DFT results

formula	space group	theory	average altermagnetic spin splitting (HSE06) [eV]
Mn$_2$OF$_2$	Cc, monoclinic	a study of an altermagnet's splitting in HSE06 (with r2SCAN's k-mesh correction)	0.105